First-principles data

a parallel bilayer of PtSe2 on ZrS2 sliding from AbC AbC to AbC BcA stacking, sites lettered from the bottom, anions in capitals, strained to a common lattice by HSE06-D3(BJ) on r2SCAN+rVV10 geometries (remark: not checked against measurements) => change in the electrostatic potential step (vacuum above minus below) 65.5 mV, switchable 2D polarization (half the magnitude of the change in the vertical dipole per area) 0.290 pC/m